MgS (P42/mnm), (101) surface, 10.5 Å film | HSE06 | calculated smallest direct gap 4.164 eV
monoclinic Pb$_4$SnSe$_5$ (C2/m, #12) | HISS+SOC (remark: doubtful: the gap is so narrow that the bands may be crossed or inverted) | calculated smallest direct gap 0.143 eV
monoclinic Ag$_2$HgGeS$_3$Se (Cm, #8) | HISS+SOC | calculated smallest direct gap 1.478 eV
(010) orthorhombic RbBeCl$_3$ surface (Cmc2$_1$, #36), d$_{slab}$ = 6.9 Å | HSE12s | calculated smallest direct gap 6.597 eV